Simulation summary

| crystal | case | theory | remark | result |
|---|---|---|---|---|
| B3-type Zn₀.₆₇Mg₀.₃₃O with Ca at 16.7% cation-site occupancy | stress-free, one quasi-random Zn24Mg16Ca8O48 cell | r2SCAN | not checked against measurements | lattice constant a 4.654 Å |
| *PFO → *PF + *O over Pt(111) | - | harmonic transition-state theory on rev-vdW-DF2 | this method missed its lab check on barriers | log10 of the forward rate constant in s⁻¹ (200 °C) -7.1; log10 of the forward rate constant in s⁻¹ (300 °C) -3.7; log10 of the forward rate constant in s⁻¹ (400 °C) -1.2; log10 of the backward rate constant in s⁻¹ (300 °C, per site at unit coverages) 2.5 |